r2SCAN predicts that CeRu2Ge2 (I4/mmm) has an avg. Im ε_inter for λ from 800 to 2500 nm of 29. r2SCAN+rVV10 predicts that Sn4SF6 (Cmc21) has a nearest-neighbour bond length d(Sn–F) of 2.12 Å and a nearest-neighbour bond length d(Sn–S) of 2.55 Å.